Simulation summary

Mo₄CrNb [P2/m, no. 10] by GGA-PBEsol → Debye temperature ΘD from the average sound velocity 460.1 K
BaO4 [C2/c] by GGA-PBEsol → Debye temperature ΘD from the average sound velocity 238.5 K
TaNb3As4Se4 [C2] by PET-OMat-S (machine-learned potential) → Debye temperature ΘD from the average sound velocity 322.9 K
Ca4Zn3Cu3Al2 [Pm] by r²SCAN → Debye temperature ΘD from the average sound velocity 351.2 K
Ba₂PI [R3̄m, no. 166] by GGA-PBEsol → Debye temperature ΘD from the average sound velocity 178.2 K
NiPdV₂ [Cmmm, no. 65] by GGA-PBEsol → Debye temperature ΘD from the average sound velocity 480.8 K
Ni₃Mn₃PtFe [Pm, no. 6] by PET-OMat-S (machine-learned potential) → Debye temperature ΘD from the average sound velocity 309.6 K
AgPtCu10 [I4/mmm] by EAM (force field) → Debye temperature ΘD from the average sound velocity 258.0 K